Calculated properties

With rVV10, we obtain for C12H18Cd2Cl4N6Se2 (P-1) (remark: doubtful) a mean electron effective mass of 2.88 electron masses.
Calculations on AlGa₄NP₄ (P1, no. 1) with HSE06 hybrid DFT yield a theoretical band gap of 2.35 eV.